First-principles data

B3LYP-D4/C-PCM predicts that the first transition state in the aqueous cleavage of the Ga-O bond of Ga(OH)2(H2O)-OGa(OH)2(H2O) (a cluster model of Ga2O3) by HCl (3 further explicit waters, etchant at 1 mol/L, its parts already together, a path on which the metal first binds the new group; at this point: Ga-Cl forms and H transfer) has a Ga-O distance (bond to the leaving group) of 1.932 Å, a magnitude of the imaginary frequency of 592 cm-1, a Ga-Cl distance (forming bond) of 2.591 Å and an angle between the forming bond and the bond to the leaving group of 86 degrees.
B3LYP-D4/C-PCM gives the transition state in the aqueous cleavage of the Ga-O bond of GaCl2(H2O)-OGa(OH)2(H2O) (a cluster model of Ga2O3) by acid hydrolysis with H3O⁺ (3 further explicit waters, etchant at 1 mol/L, hydrolysis; at this point: Ga-O breaks) a Ga-O distance (bond to the leaving group) of 3.074 Å and a magnitude of the imaginary frequency of 38 cm-1.